Simulation summary

## SiO2(100) [I-42d]/cubic Th3P4(110)
r2SCAN+rVV10 with HSE06 band edges results
VBO (SiO2 − Th3P4): -4.17 eV
CBO (SiO2 − Th3P4): 3.11 eV

## rutile-type RuO2(110)/orthorhombic PtGeSe(010) junction
r2SCAN+rVV10 results
remark: this method failed a lab check: work of separation
work of separation (WoS): 1.44 J/m2